Computed values

Ge2Ir2Sr3 (Pbcm, orthorhombic)
functional: r²SCAN
mean Bader basin volume (Sr): 19.7 Å³
mean Bader basin volume (Ir): 28.8 Å³
mean Bader basin volume (Ge): 26.2 Å³